{"formula": "Co1 Si1 Tb1", "sg": "P4/nmm, #129", "xc": "r2SCAN", "θCW without 4f moments [K]": -130}
{"formula": "B2 Co3 Dy1", "sg": "P6/mmm, #191", "xc": "r2SCAN", "remark": "The state that began with all its spins parallel has moments of quite other sizes, and lies 16 meV per spin above this order in r2SCAN, which is far less than in the model. So its spins don't follow the model, and none of these values can be relied on", "θCW without 4f moments [K]": 30}